{"compound": "BaBrI", "space_group": "P-62m", "method": "LDA", "mean electron mass [m_e]": 0.54}
{"compound": "Bi2SnO5", "space_group": "Cmc2_1", "method": "PBEsol", "mean electron mass [m_e]": 0.49}
{"compound": "Na2LiRh3S6", "space_group": "R-3", "method": "PBEsol", "mean electron mass [m_e]": 0.37}
{"compound": "Ba2SrS3", "space_group": "P-3m1", "method": "r2SCAN", "mean electron mass [m_e]": 0.44}
{"compound": "Al3InSe4", "space_group": "Cm", "method": "r2SCAN+D3(BJ)", "remark": "doubtful", "mean electron mass [m_e]": 0.49}
{"compound": "Mg2TeS", "space_group": "Cm", "method": "r2SCAN", "mean electron mass [m_e]": 0.29}
{"compound": "Rb2ZrCl2I4", "space_group": "C2/m", "method": "r2SCAN+rVV10", "remark": "doubtful", "mean electron mass [m_e]": 1.48}
{"compound": "Cs10AgAuO4Te2", "space_group": "I4/mmm", "method": "rMS-RPBEl", "remark": "doubtful", "mean electron mass [m_e]": 0.63}
{"compound": "Ta2RuNiSi2", "space_group": "R3m", "method": "PBEsol", "mean electron mass [m_e]": 0.23}
{"compound": "FrKCl2", "space_group": "R-3m", "method": "r2SCAN", "mean electron mass [m_e]": 0.41}
{"compound": "strontium pyrovanadate", "space_group": "C2/m", "method": "PBEsol", "remark": "doubtful", "mean electron mass [m_e]": 2.09}
{"compound": "Cd3PbTa4O14", "space_group": "R-3m", "method": "r2SCAN", "mean electron mass [m_e]": 0.71}
{"compound": "SnPtO4", "space_group": "C2/m", "method": "sX-LDA", "mean electron mass [m_e]": 0.87}
{"compound": "Na3WO3F3", "space_group": "R3", "method": "r2SCAN", "mean electron mass [m_e]": 2.79}
{"compound": "ZrTi2Sn2S10", "space_group": "C2/m", "system": "sheet, 2 layers", "method": "HSE06+D3(BJ)", "mean electron mass [m_e]": 0.47}
{"compound": "LaH2I", "space_group": "R-3m", "system": "two-dimensional (2D) nanosheet, 2 monolayers", "method": "LDA", "mean electron mass [m_e]": 1.45}
{"compound": "Y2Sc6AlGaN10", "space_group": "C2", "method": "mBJ", "mean electron mass [m_e]": 0.41}
{"compound": "Hg2GeTe4", "space_group": "Fmm2", "method": "r2SCAN", "mean electron mass [m_e]": 0.09}
{"compound": "B4AsP3", "space_group": "P-43m", "method": "r2SCAN", "mean electron mass [m_e]": 0.31}
{"compound": "BeCd4Se4S", "space_group": "I-4", "method": "r2SCAN", "mean electron mass [m_e]": 0.14}
{"compound": "Tl2HgSe2", "space_group": "Pbam", "method": "r2SCAN", "mean electron mass [m_e]": 0.31}
{"compound": "Rb3TiCl6", "space_group": "R-3", "method": "r2SCAN", "remark": "doubtful", "mean electron mass [m_e]": 5.55}
{"compound": "In2MnTeO8", "space_group": "Cmmm", "method": "PBEsol", "remark": "doubtful: the gap is so narrow that the bands may be inverted", "mean electron mass [m_e]": 0.87}
{"compound": "KAg2PSe4", "space_group": "I-42m", "method": "MS0", "mean electron mass [m_e]": 0.18}